compound & space group & case & functional & result \\
\hline
tetragonal Ca-Zr-Pd compound CaZrPd2 & P4/mmm, no. 123 & - & r2SCAN meta-GGA & electrical resistivity at 300 K 17.5 μΩ·cm \\
tetragonal barium titanium copper nitride Ba2TiCuN & P4/mmm, no. 123 & - & DFT (PBEsol) & compression modulus 49 GPa \\
hexagonal BeCd2STe2 & P63mc, no. 186 & - & r2SCAN meta-GGA & average volume per atom 27.6 Å³ per atom \\
HfSc3Ga4Sb4 & I4mm & on the lattice of HfTi3Ga4Sb4 & HISS & computed band gap 0.00 eV \\